Computed values

## an O vacancy with added S near the interface of amorphous Al2O3 on amorphous InGaZn4O7, 0.2 Å into the amorphous Al2O3 from interface 1
HSE06 results
remark: one site in one model; shallow levels aren't counted; includes a wider rearrangement of the stack
equilibrium charge state for E_F = E_VBM of a-InGaZn4O7: 4 e
charge state of lowest formation energy at the conduction band minimum of amorphous InGaZn4O7: 0.00 e

## O-deficient site (V_O) with added N close to the a-HfO2/a-InGaZn4O7 interface, 2.7 Å into the amorphous InGaZn4O7 from interface 1
HISS results
remark: one site in one model; shallow levels aren't counted; includes a wider rearrangement of the stack
equilibrium charge state for E_F = E_VBM of a-InGaZn4O7: 3 e
charge state of lowest formation energy at the conduction band minimum of amorphous InGaZn4O7: -1 e